Simulation summary

NbNi14Zn (P4/mmm, No. 123), substitutional Co impurity at the Ni site (site 4 of 5), 1 in 28; r²SCAN+rVV10; energy of substitution 0.4 eV
Ti2ZnGe3 (010) surface (Amm2, No. 38), 7.3 Å film; r2SCAN meta-GGA (remark: doubtful: the cells may differ in a second way, such as a distortion that only some of them made, so their differences needn't come from the stated change); density of states within about 0.2 eV of the Fermi energy 0.610 states/eV per atom